DFT results

carbon-depositing step CCHC* → CHC* + C* on the (111) face of rhodium
functional: RPBE//rev-vdW-DF2
remark: not checked against measurements
reaction energy E_rxn, non-interacting separate adsorbates: 0.07 eV

elementary step SiHCl2* + * → SiCl2* + H* on TaSi2(10-12) with Si termination
functional: RPBE//rev-vdW-DF2
remark: not checked against measurements
reaction energy E_rxn, non-interacting separate adsorbates: -0.14 eV

CH3C(CH)C(CH2)CH3* → CH3C(C)C(CH2)CH3* + H* on Ru(0001)
functional: optB88-vdW//rev-vdW-DF2
remark: not checked against measurements
reaction energy E_rxn, non-interacting separate adsorbates: -0.31 eV

the reaction cyclo[CH(O)CH2CH2CHCHCH]* → cyclo[CCHCH(O)CH2CH2CH]* + H* on W(110)
functional: RPBE//rev-vdW-DF2
remark: not checked against measurements
reaction energy E_rxn, non-interacting separate adsorbates: -0.60 eV

4H-SiC(0001) with H on all other sites, reaction H(g) + NH2* → NH* + H2(g) (abstraction by a radical) at a surface Si atom, H on an adjacent Si, 0.98 nm² surface cell
functional: HSE06-D3(BJ)//r2SCAN+rVV10
remark: not checked against measurements
energy of the separated products relative to the separated reactants: 0.49 eV

F transfer from Al(N(CH3)2)2F* to the Al-terminated γ-TiAl(110) surface to give Al(N(CH3)2)2* and F*
functional: RPBE//rev-vdW-DF2
remark: this method puts whole depositions too far uphill
reaction energy E_rxn, non-interacting separate adsorbates: 0.43 eV

RuAl(110) with 1.0 Br per nm² on its terrace, etch step *AlBr + *Br → AlBr2(g) (the Al is an adatom, and takes Br from the terrace), in-plane supercell area: 1.00 nm2
functional: r2SCAN+rVV10
remark: not checked against measurements; its electronic state is in doubt; r2SCAN+rVV10's magnetism here may be an artefact
ΔE to the adsorbed final state, prior to desorption: 0.41 eV

hydroxylated monoclinic ZrO2(-111), with 4.5 bridging OH per nm², reaction [C4H10O3P]H* + HfCl4 → [C4H10O3P]HfCl3* + HCl at a full inhibitor layer of butylphosphonic acid (bound by BuPO3H2 + OH* → PC4H10O3* + H2O; 4.5 per nm²), less one molecule per cell,, 1.33 nm² cell
functional: r2SCAN+rVV10
remark: not checked against measurements; a chelated product may be lower; the reference layer relaxed to a lower form
reaction energy between isolated reactants and isolated products: -0.87 eV

splitting of adsorbed MoF2 into adsorbed MoF and one fluorine adatom on the silicon-terminated (10-11) plane of hexagonal MoSi2
functional: r2SCAN+rVV10//rev-vdW-DF2
remark: this method puts whole depositions too far uphill
reaction energy E_rxn, non-interacting separate adsorbates: -0.67 eV

reaction Mo(N(CH3)2)4(NH2)* → Mo(N(CH3)2)3(NH2)* + N(CH3)2* on Mo/N-terminated β-Mo2N(001)
functional: optB88-vdW//rev-vdW-DF2
remark: this method puts whole depositions too far uphill
reaction energy E_rxn, non-interacting separate adsorbates: -1.02 eV

TiN(111), with a full layer of NH in the places of the next N, reaction N-H* + RuO4 → N* and (RuO4·H)*, 0.93 nm² cell
functional: r2SCAN+rVV10
remark: not checked against measurements
ΔE, separated reactants → adsorbed products: -2.83 eV

a-SiCN:H with 39 at.% H (modeled as Si36N22C28H54), reaction Si-H + NH3 → Si-NH2 + H2 of one molecule with one Si-H bond, lowest value found among bonds of this type
functional: r2SCAN+rVV10
remark: this method missed its lab check on reaction energies; the glass is a bond-switching model
overall reaction energy from the separated molecule and glass to the reacted glass and gaseous by-product (negative if exothermic): -0.71 eV

dissociation of adsorbed Nb(CH3O)5 into adsorbed Nb(CH3O)4 and CH3O on the Si-terminated NbSi2(10-12) surface
functional: rev-vdW-DF2
remark: this method puts whole depositions too far uphill
reaction energy E_rxn, non-interacting separate adsorbates: -0.51 eV

elementary step SiHOC(CH3)(CHC(CH3)(O))(ads) → acac(ads) + SiH(ads) on the Mo(110) surface, acac: acetylacetonate
functional: r2SCAN+rVV10//rev-vdW-DF2
remark: not checked against measurements
reaction energy E_rxn, non-interacting separate adsorbates: -0.88 eV

the reaction Al(CH3)2F* → Al(CH3)2* + F* on Al-terminated Al3Ti(110)
functional: r2SCAN+rVV10//rev-vdW-DF2
remark: this method puts whole depositions too far uphill
reaction energy E_rxn, non-interacting separate adsorbates: 0.47 eV

reaction AlH(dmap)* → Al(dmap)* + H* on Al-terminated θ-CuAl2(001), dmap: 1-dimethylamino-2-propoxide
functional: RPBE//rev-vdW-DF2
remark: this method puts whole depositions too far uphill
reaction energy E_rxn, non-interacting separate adsorbates: 0.29 eV